1. Ge3Si2C (P3m1), +1% biaxial strain in the (10-10) plane, other dimensions held: hybrid DFT (HSE06) density of states within about 0.2 eV of the Fermi level 0.042 states/eV per atom, energy relative to the unstrained cell 2.783 meV/atom, mean in-plane stress, positive in tension 2.415 GPa
2. La₂SeO₅ (No. 39): DFT (LDA) (remark: doubtful: it includes the strain energy of another functional's geometry) formation energy -2.88 eV per atom
3. LaMn2O6 (P-31m): PBEsol+DMFT largest lasting moment of a d shell in the paramagnet 2.451 μB, largest instantaneous moment of a d shell 2.802 μB
4. InAl₃P₂Sb₂ (No. 160), (0001) biaxial strain, ε = +1.5%: PET-OMat-S (machine-learned potential) volume 27.3 Å³ per atom
5. ordered W₀.₅Mo₀.₅Si (No. 44), with the lattice vectors of WTiSi₂: DFT (PBEsol) density of states within about 0.2 eV of the Fermi level 0.774 states/eV per atom, mean Fermi velocity 4.980 10⁵ m/s, Drude plasma energy (mean over directions) 6.499 eV, resistivity times mean free path, ρλ (mean over directions) 6.719 10⁻¹⁶ Ω m²
6. In₃Ga₂P₂Sb₃ (No. 160), with the lattice vectors of In₃Al₂P₂Sb₃: hybrid DFT (HSE06) theoretical band gap 0.00 eV
7. MgO (No. 225): DFT (LDA) theoretical band gap 5.04 eV [experimental value: band gap 7.8 eV (magnesia)]
8. Ga₂SSeTe (No. 8): DFT (r2SCAN) theoretical band gap 0.99 eV